{"compound": "GaCrTeO6", "space_group": "P42nm", "system": "temperature: 300", "method": "Boltzmann equation in r2SCAN+U", "remark": "without scattering by spins", "mean phonon thermal conductivity κ_ph at room temperature calculated using r2SCAN with a Hubbard U correction [W/(m·K)]": 27.6, "κ_lat along the lowest-conductivity axis (T = 300 K, BTE, r²SCAN+U) [W/(m·K)]": 26.42, "lattice thermal conductivity anisotropy κ_max/κ_min at room temperature (r2SCAN+U, BTE)": 1.13}
{"compound": "rhombohedral Bi2CdI2", "space_group": "R-3m, No. 166", "method": "r2SCAN+D4", "mean atomic volume [Å³/atom]": 38.2}
{"compound": "tetragonal BiScTe", "space_group": "P4/nmm, No. 129", "method": "r2SCAN+rVV10", "net magnetic moment μ [Bohr magnetons per atom]": 0.00}
{"compound": "monoclinic Cs5SnBi2P", "space_group": "P21/c, No. 14", "system": "temperature: 300", "method": "r2SCAN+rVV10", "c-axis phonon thermal conductivity κ_ph at room temperature (Boltzmann transport equation, r²SCAN meta-GGA) [W/(m·K)]": 0.26}